DFT results

formula, system, method, remark, core-level Zn 2p3/2 binding-energy shift (relative to the substrate's own line) [eV], initial-state part of the Zn 2p3/2 shift (relative to the substrate's own line) [eV]
"(0001) face of wurtzite-structure ZnO after hydroxylation, carrying 5.6 OH bridges per nm²", "surface Zn atom (bonded to 4 O; 1.3 Å below the adsorbate-free surface's top heavy atom; one of 2 alike) beside intact adsorbed Cl2, surface coverage 0.92 nm⁻²", r²SCAN ΔSCF on r²SCAN+rVV10 geometries, "its lab check passed, but had no case like this; the slab has an unscreened polarization field; partly dissociated, with a bond stretched by over 18%; the slab's own field lowers the top's lines by roughly 0.2 eV against the substrate's; at best metastable, as a reacted form is lower; a bond of the surface opens", 0.63, 0.39